Calculated properties

formula & space group & system & theory & remark & result \\
\hline
amorphous Ga-Zn-O with Ga:Zn = 1:5 & - & Zn atom (bonded to 4 O; 3.47 Å from the defect) at interstitial H (charge +1; as a hydroxyl; nearest metals Ga at 2.5 Å, Zn at 2.6 Å, Zn at 2.9 Å, Zn at 2.9 Å and Zn at 3.0 Å) & HSE06 on r2SCAN geometries & such values missed their lab check; a learned potential made the glass & nuclear quadrupole coupling constant C_Q of ⁶⁷Zn 22.5 MHz \\
Si3N4/GaN (polar faces) & - & N atom (bonded to 3 Si at 1.75 to 1.86 Å; 3.3 Å from the defect's centre; 2.8 Å into the amorphous Si3N4 from the interface at the N face (000-1) of GaN) at interstitial H (charge +1; 0.2 Å into the amorphous Si3N4 from the interface at the N face (000-1) of GaN) in a stack & HSE06 & one small model of the interface & ground-state intrinsic atomic orbital (IAO) charge on the nitrogen atom -1.05 e \\
gaseous Fe(OH) & - & name: hydroxoiron & binary-encounter-Bethe (BEB) theory on G0W0 levels//ωB97X-D3(BJ) & not checked against measurements; a ground state's spin is unsure & total ionization cross section at an incident electron energy of 50 eV 5.83 Å²; total ionization cross section at an incident electron energy of 70 eV 6.20 Å²; total ionization cross section at an incident electron energy of 100 eV 6.23 Å²; total ionization cross section at an incident electron energy of 200 eV 5.39 Å²; total ionization cross section at an incident electron energy of 500 eV 3.51 Å²; total ionization cross section at an incident electron energy of 1000 eV 2.23 Å² \\
interstitial B at the coincidence interface of Pnma NiSi(010) with Ta-terminated WC-type TaN(0001) & - & one impurity atom per 1.42 nm², near-coincidence match of 5:19 surface cells, in-plane rotation 7.4°, misfit accommodated by straining TaN 3.5% and -3% & r2SCAN & this method missed its lab check; an idealized interface, with no sites tried inside the TaN; the host has moments that may be an artifact; the conductor would break within itself first & free-surface minus interface segregation energy per solute atom (Rice-Wang, negative = embrittling), with the solute on the NiSi fracture surface -0.14 eV; change in interfacial work of separation ΔW_sep per area, solute on the NiSi side after fracture -0.02 J m⁻² \\
metal-insulator-metal stack of monoclinic (010) ZrO2 with (001) TiN electrodes and an additional oxygen dose of 5.5 × 10¹⁴ atoms/cm² & - & Ti atom (bonded to 2 O at 1.92 to 2.06 Å, 4 N at 2.01 to 2.64 Å and 1 C at 2.08 Å; bonded to the added C; 0.4 Å outside the electrode's outer plane) at C on N's site (in the electrode's outer plane) in a stack & LAK ΔSCF on r2SCAN geometries & atoms' shifts narrowly missed their lab check; one small model of the interface & ΔBE (Ti 2p, same atom, with defect minus without) -0.18 eV \\
extra lanthanum atom in a low-density model of amorphous SiO2 & - & E_F = E_g/2 above the VBM & r2SCAN & not checked against measurements; the glass is a bond-switching model; a higher charge may be more stable & energetically favoured charge state 1 e \\
Al2O3/In0.5Ga0.5As(110) interface with a nearby indium vacancy & - & d = 2.6 Å from interface 2 into In0.5Ga0.5As, bottom (110) face of In0.5Ga0.5As facing Al2O3, 4-fold As coordination & r2SCAN & one site in one model; the defect moves or rebonds away from this site; includes a wider rearrangement of the stack; not converged with the cell's size; an unsure charge correction; the same calculation in HSE06 missed its lab check & effective Hubbard correlation energy U of the defect at charge 0 -1.83 eV \\
a-SiO2 terminated by OSi(CH3)3 (2.1 nm⁻²) and OH (2.1 nm⁻²) & - & C atom (in C5H9N2, which has no bond to the surface; bonded to H, C and N; one of 2 alike) of reacted 1,3-dimethylimidazol-2-ylidene (turned into C5H9N2 (with H from the slab, with no bond to the surface)), at a coverage of 0.69/nm² & HSE06 ΔSCF on r2SCAN+rVV10 geometries & its lab check passed, but had no case like this; one small patch, and a learned potential made the glass; the surface is metastable, as it has a lower form; other products may be lower & E_B(C 1s) (adsorbate-free surface E_vac = 0, calibrated to one experimental line) 291.88 eV \\
TiO2 in the rutile structure with In on 2 of the Ti sites and 1 O site left vacant in 16 formula units & - & stress-free P1 cell, most stable atomic arrangement found, axes from the ideal rutile unit cell (a ≤ b) & r2SCAN+rVV10 & not checked against measurements; the rutile cell can't hold a distortion that may lower it; undoped rutile TiO2 comes out much too soft; includes local shifts around the defects & mean Ti polar displacement along the a axis 0.039 angstrom; average b-axis polar displacement of titanium atoms 0.044 angstrom; site-averaged Ti polar displacement δ_c 0.005 angstrom; ionic polarization P_ion (nominal charges) 9.4 μC/cm² \\
amorphous In-Ga-Zn oxide (In:Ga:Zn = 2:1:2) & - & Zn atom (neighbours O at 1.90, 1.92 and 1.95 Å; nearest metal Ga at 2.88 Å; 1.6 Å from the defect) at an O vacancy with one H 3.8 Å away (charge 0; as H on metal; the missing O was bonded to 2 In and 1 Zn; the metals nearest to the vacant site are Zn at 1.6 Å, Ga at 1.8 Å, Zn at 2.2 Å, Zn at 3.1 Å and In at 3.1 Å) & r2SCAN & a learned potential made the glass; this form is never the stable one in HSE06 & s-orbital spin population in the atom's PAW sphere 0.022 electrons; p-orbital spin population in the atom's PAW sphere 0.039 electrons; net spin of d character in the atom's projector augmented-wave sphere 0.018 electrons \\
reaction intermediate for Si–O bond cleavage by HF2⁻ in the SiGe cluster model Si(GeH3)3-OH in aqueous solution & - & 3 further explicit waters, etchant at 1 mol/L, associative path; at this point: adduct & B3LYP-D4/C-PCM & - & Si–O distance to the leaving group 1.889 angstrom; interatomic distance between Si and F in the new bond 1.807 angstrom; new bond–leaving group bond angle 177 degrees \\
bare, unpassivated (-111) surface of the monoclinic polymorph of ZrO2 & - & F atom (bonded to S, and to Zr of the surface) of intact adsorbed SF6, at a coverage of 0.75/nm² & r2SCAN ΔSCF on r2SCAN+rVV10 geometries & not checked against measurements; less sure, as electrons probably drifted into a level that the hole pulls down & ΔBE(F 1s) vs. F bonded to S in SF6(g) -0.81 eV; final-state contribution to the F 1s core-level shift relative to F bonded to S in gas-phase SF6 -1.63 eV \\
initially bare monoclinic HfO2(-111), after adding 10.7 HF per nm² & - & one impact of a neutral 25 eV Ar atom, target at 0 K, bombarded at normal incidence, line of incidence 1.26 Å from H (0.3 Å below the surface) and 1.79 Å from F (0.2 Å below), depth zero at the highest host atom, negative on the vacuum side & r2SCAN molecular dynamics & one trajectory, not a mean & projectile–nearest-atom separation at 35.8 fs 1.69 angstrom; projectile–nearest-atom separation at 44.8 fs 1.96 angstrom; projectile–nearest-atom separation at 84.7 fs 2.18 angstrom; projectile–nearest-atom separation at 118.7 fs 2.60 angstrom; projectile–nearest-atom separation at 134.4 fs 2.82 angstrom; projectile–nearest-atom separation at 166.2 fs 3.27 angstrom \\
amorphous In-Zn oxide (In:Zn = 1:2) & - & Zn atom (bonded to 4 O; 2.88 Å from the defect) at an O vacancy holding two H (charge +2; as one H on metal and a hydroxyl; the missing O was bonded to 1 In and 3 Zn; nearest metals Zn at 1.9 Å, Zn at 2.0 Å, In at 2.2 Å, Zn at 2.2 Å and Zn at 2.8 Å) & r2SCAN & such values missed their lab check; a learned potential made the glass & nuclear quadrupole coupling constant C_Q of ⁶⁷Zn 35.4 MHz; asymmetry η_Q of the quadrupole coupling tensor 0.05 \\
amorphous Ga-Zn-O with Ga:Zn = 1:1 & - & Zn atom (bonded to 4 O; 3.26 Å from the defect) at an O vacancy with one H 2.4 Å away (charge -1; as H on metal; the missing O was bonded to 1 Ga and 2 Zn; the metals nearest to the vacant site are Ga at 1.4 Å, Zn at 1.6 Å, Zn at 1.7 Å, Ga at 3.3 Å and Ga at 3.4 Å) & r2SCAN & such values missed their lab check; a learned potential made the glass; metals trap two of the electrons & nuclear quadrupole coupling constant C_Q of ⁶⁷Zn 35.7 MHz; asymmetry η_Q of the quadrupole coupling tensor 0.59 \\
ordered Mg0.5Zn0.5O & Pmc21 & interstitial Cu, ordered alloy & HSE06 & a lower state may be missing; less sure for a partly filled d or f shell; the host's gap may be too narrow; this method missed its lab check & (+2/+1) level relative to the valence band maximum 1.00 eV; (+2/+1) level's depth below the conduction band minimum 2.87 eV \\
amorphous oxide with a metal composition of In:Ga:Zn = 3:2:1 & - & O atom (bonded to 3 In and 1 Ga; 2.96 Å from the defect) at interstitial H (charge -1; as a hydroxyl; nearest metals Ga at 2.6 Å, In at 2.7 Å, In at 2.8 Å, In at 3.0 Å and In at 3.4 Å) & r2SCAN & such values missed their lab check; a learned potential made the glass; it may ionize in a larger cell; metals trap two of the electrons, and in HSE06 such forms are almost never as stable as charge +1 & ¹⁷O quadrupole coupling constant (C_Q) -2.32 MHz; asymmetry η_Q of the quadrupole coupling tensor 0.69 \\
an N vacancy near the interface of pseudomorphic Al0.5Ga0.5N on GaN(0001) & - & 6.1 Å into the GaN from interface 2, the N face, (000-1), of GaN against Al0.5Ga0.5N, at a site bonded to 4 Ga & TASK & one site in one model; the same calculation in HSE06 missed its lab check & defect transition level (+1/0) above E_V of GaN 2.68 eV; defect transition level (0/-1) above E_V of GaN 2.72 eV \\
hydrogen-covered AlN(000-1) & - & reaction GaCl(g) + H* → GaHCl* (insertion in a surface bond) at a surface N atom, H on three of every four top atoms, 1.00 nm² cell & rev-vdW-DF2//r2SCAN+rVV10 & not checked against measurements & forward barrier from the adsorbed state 1.73 eV; energy of the transition state with respect to the infinitely separated reactants 0.43 eV; reverse barrier 1.06 eV \\
In2O3 with an amorphous structure & - & O atom (bonded to 4 In at 2.12 to 2.29 Å), sample 6, generated by quenching, no defect introduced & LAK on r2SCAN geometries & such values missed their lab check; a learned potential made the glass; the sign means little, as η is near 1 & ¹⁷O quadrupole coupling constant (C_Q) 1.72 MHz \\
substitutional S on an Mo site at the coincidence interface between tetragonal MoSi2(110) and Ru(0001) & - & solute on the most compressed Mo site, 1 solute per 1.24 nm², 7:19 surface-cell match, 4.2° rotation, Ru strained 1.6% and 1.3% & r2SCAN & not checked against measurements; an idealized interface, with no sites tried inside the Ru & energy of the segregated solute minus that of the solute on a substitutional site in bulk MoSi2 -2.53 eV \\
TiN(100) (clean surface) & - & surface Ti atom (bonded to 5 N, and to Br of the adsorbate; 0.1 Å below the adsorbate-free surface's top heavy atom; one of 3 alike) beside reacted SiBr4 (split into Br3Si (on Ti) and Br (on Ti)), at a coverage of 0.86/nm² & r2SCAN+rVV10 & other products may be lower & shortest Ti–N bond 2.06 angstrom; longest Ti–N bond length 2.12 angstrom; distance from surface Ti to the bonded Br atom of the adsorbate 2.81 angstrom \\
anatase TiO2 (I41/amd) with Ta on 6.25% of the Ti sites (1.8×10²¹ cm⁻³) & - & periodic array of neutral dopants, at the undoped r2SCAN lattice, no spin-orbit coupling & TASK on r2SCAN geometries & the same calculation in HSE06 missed its lab check & calculated ΔE_g on doping (host-like band edges) 0.172 eV \\
La2O3(0001) (hexagonal phase, clean surface) & - & Si atom (bonded to 2 C and 2 N, and to O of the surface) of intact adsorbed SiMe2(NMe2)2, at a coverage of 0.83/nm² & HSE06 ΔSCF on r2SCAN+rVV10 geometries & not checked against measurements; a little less sure, as it converged slowly & Si 2p3/2 binding energy shift with respect to Si bound to 2 N and 2 C in gas-phase bis(dimethylamino)dimethylsilane -0.89 eV \\
Ni2Si & Pnma & B hopping between interstitial positions & RPBE on rescaled r2SCAN geometries & not checked against measurements; reaching this path from the most stable site may cost more & E_m along [010] (no ZPE) 0.39 eV; ZPE-corrected migration barrier in the [010] direction (ZPE from r2SCAN) 0.36 eV \\
polar orthorhombic (Pca21) ZrO2 with Be on 3.12% of the cation sites and compensating vacancies on 1.56% of the O sites & - & lattice-matched to the polar phase's (001) plane under -2% biaxial strain, own minimum-energy orientation, cation disorder from a single Zr31BeO63 SQS & HSE06 on r2SCAN+rVV10 geometries & not checked against measurements & relative energy with respect to the ferroelectric Pca2_1 film -15.8 meV per formula unit \\
TiSi & Pnma & free-standing [001] nanowire (d = 0.82 nm), 18 atoms/cell, cell formula Ti9Si9, 300 K, I ∥ wire axis & RPBE on rescaled r2SCAN geometries & not checked against measurements; very sensitive to the Fermi level & ratio of electrical conductivity to that of the bulk for a common constant relaxation time 0.681 \\
amorphous Ga-Zn oxide (Ga:Zn = 5:1) & - & O atom (bonded to 4 Ga at 1.96 to 2.15 Å), defect-free, quenched sample 3 & LAK on r2SCAN geometries & such values missed their lab check; a learned potential made the glass & ¹⁷O quadrupole coupling constant (C_Q) 1.83 MHz \\
interstitial Pd atom in amorphous hydrogenated silicon nitride, a-SiN:H, containing 20 at.% H & - & charge state 0, averaged over cells & HSE06 on r2SCAN geometries & not checked against measurements; the glass is a bond-switching model; the guest binds to a flaw of the glass in some cells & barrier to diffuse 10 Å from its lowest-energy site 1.32 eV \\
zinc-blende GaSb & F-43m & Si on Sb's site next to a vacancy of Sb, charge 0 & r2SCAN & - & Q_Ga (Bader, single atom at r = 1.8 Å from the defect centre) 0.24 e; average net Bader charge of 2 gallium atoms at a distance of 3.2 Å from the defect centre 0.24 e; Q_Ga (Bader, single atom at r = 3.3 Å from the defect centre) 0.28 e; Q_Sb (Bader, single atom at r = 3.5 Å from the defect centre) -0.30 e; Q_Ga (Bader, single atom at r = 3.8 Å from the defect centre) 0.29 e; Q_Ga (Bader, single atom at r = 4.1 Å from the defect centre) 0.21 e \\
α-quartz GeO2 & P3121 & complex formed by Y on the Ge site and Y on the Ge site, charge -1, spin 1/2, about C1 symmetry, nucleus: O with 2 Ge at 1.77 to 1.93 Å and 1 Y at 2.37 Å, part of the defect, 2.42 Å from the atom with the most spin & r2SCAN on HSE06 geometries & this charge is never the stable one & local spin population from Voronoi analysis 0.060 electrons \\
single interstitial Ag atom in a-In2O3 & - & averaged over cells with only the lowest-energy site of each counted & HSE06 on r2SCAN geometries & not checked against measurements; a learned potential made the glass & (+2/+1) level relative to the valence band maximum 1.10 eV \\